Computed values

chalcopyrite cadmium silicon diphosphide / DFT-LDA / hole mass (harmonic mean over directions) 0.257 m_e; vs measured: hole mass = 0.7 m_e (chalcopyrite)
BaAgAuSiTe3Se [#1] / WC / hole mass (harmonic mean over directions) 0.318 m_e